r2SCAN run on interstitial O near the interface of SiO2 on the polar faces of 4H-SiC, 0.7 Å into the amorphous SiO2 from interface 1, the Si face, (0001), of 4H-SiC against SiO2, bonded to 1 C + 1 Si at charge +2, bonded to 1 Si at charge -2 (remark: one site in one model; shallow levels aren't counted) finished: thermodynamically stable charge state with EF at the 4H-SiC valence band maximum = 2 e, defect charge state with the Fermi level at the conduction band edge of 4H-SiC = 0.00 e